| formula | space group | theory | largest lasting moment of a d shell in the paramagnet [μB] | largest instantaneous moment of a d shell [μB] | mass enhancement of the quasiparticles |
|---|---|---|---|---|---|
| Ta4Cr | R-3m | PBEsol+DMFT | 0.327 | 1.953 | 1.085 |